First-principles data

Within WC, a B2 VMn(110) slab (4.1 Å film) (remark: doubtful: it includes the strain energy of another functional's geometry) is found to have a surface energy σ of 3.22 J m⁻².

Experiment gives MgO (Fm-3m) a mean surface energy of 1 J/m² (298 K). a B4 magnesia(11-20) slab (9.9 Å film) was studied in DFT-r2SCAN, where its surface energy σ equals 1.55 J m⁻².

Within MACE-MPA-0 (machine-learned potential), a β-nickel monoaluminide(110) slab (8.1 Å film) is found to have a surface energy σ of 1.56 J m⁻².

a rhombohedral As1 In5 P1 Sb3(11-20) slab in #160 (4.5 Å film) was studied in MACE-MPA-0 (machine-learned potential), where its surface energy σ equals 0.33 J m⁻².

a L10 CoPt(110) slab in #123 (9.5 Å film) was studied in MEAM (force field), where its surface energy σ equals 2.38 J m⁻².

Within rigid-ion Morse (force field), the (010) surface of SiGeO4 in Cmmm (6.2 Å film) is found to have a surface energy σ of 1.68 J m⁻².

Within vdW-DF, a rhombohedral Co2 Ge1 La1(11-20) slab in #166 (6.1 Å film) (remark: doubtful: it includes the strain energy of another functional's geometry) is found to have a surface energy σ of 1.29 J m⁻².

Within DFT-PBEsol, the (100) surface of WMo3N2 in Imm2 (6.3 Å film) is found to have a surface energy σ of 2.38 J m⁻².

Within MACE-MPA-0 (machine-learned potential), a monoclinic Ag1 K1 O2(010) slab in #14 (7.4 Å film) is found to have a surface energy σ of 0.51 J m⁻².

a rhombohedral Cl1 Li1 N1 Y1(11-20) slab in #160 (7.0 Å film) was studied in WC (remark: doubtful: it includes the strain energy of another functional's geometry), where its surface energy σ equals 1.08 J m⁻².

Within DFT-PBE, an orthorhombic distrontium silicide(010) slab (5.2 Å film) is found to have a surface energy σ of 0.40 J m⁻².

Within MACE-MPA-0 (machine-learned potential), the (11-20) surface of ScAlO3 in R-3 (7.6 Å film) is found to have a surface energy σ of 1.39 J m⁻².

a rhombohedral As1 Bi1 In1 Sb1(11-20) slab in #160 (6.2 Å film) was studied in DFT-r2SCAN, where its surface energy σ equals 0.37 J m⁻².

Within DFT-PBE, a (11-20)-oriented surface of rhombohedral silver chromium disulfide (AgCrS₂) in #160 (5.2 Å film) (remark: doubtful: it includes the strain energy of another functional's geometry) is found to have a surface energy σ of 0.70 J m⁻².

Within DFT-r2SCAN, a (11-20)-oriented surface of hexagonal cobalt monoselenide (CoSe) in #194 (5.3 Å film) (remark: doubtful: it includes the strain energy of another functional's geometry) is found to have a surface energy σ of 0.59 J m⁻².

Within SevenNet-0 (machine-learned potential), an orthorhombic Nb1 W2(100) slab in #69 (6.4 Å film) is found to have a surface energy σ of 3.66 J m⁻².

Within DFT-PBEsol, a (11-20)-oriented surface of hexagonal barium silicide (BaSi₂) in #191 (16.4 Å film) is found to have a surface energy σ of 0.49 J m⁻².

A (010)-oriented surface of β-cesium trichlorochromate(II) (10.7 Å film) was studied in DFT-PBEsol (remark: not the ground state), where its surface energy σ equals 0.16 J m⁻².

Within MACE-MPA-0 (machine-learned potential), a trigonal C2 Ge1 Si2 Sn1(11-20) slab in #156 (3.5 Å film) is found to have a surface energy σ of 0.70 J m⁻².

The (110) surface of chalcopyrite CdSnAs2 in I-42d (6.5 Å film) was studied in PBE+D3 (remark: doubtful: it includes the strain energy of another functional's geometry), where its surface energy σ equals 0.67 J m⁻².

Within DFT-r2SCAN, a (010)-oriented surface of orthorhombic sodium nitrite (NaNO₂) in #44 (5.4 Å film) is found to have a surface energy σ of 0.42 J m⁻².

Within DFT (LDA), an orthorhombic Co3 Pd1(100) slab in #44 (3.9 Å film) (remark: doubtful: it includes the strain energy of another functional's geometry) is found to have a surface energy σ of 3.06 J m⁻².

Within DFT-PBEsol, the (11-20) surface of GaAlP2 in P3m1 (11.5 Å film) (remark: doubtful: it includes the strain energy of another functional's geometry) is found to have a surface energy σ of 0.85 J m⁻².

A (11-20)-oriented surface of trigonal barium hafnium sulfide (BaHfS₃) in #156 (4.4 Å film) was studied in DFT-PBE (remark: doubtful: it includes the strain energy of another functional's geometry), where its surface energy σ equals 0.06 J m⁻².